| formula | symmetry | functional | net spin moment [μB/atom] |
|---|---|---|---|
| KMn$_2$SbO | I4mm | r2SCAN+rVV10 | 0.00 |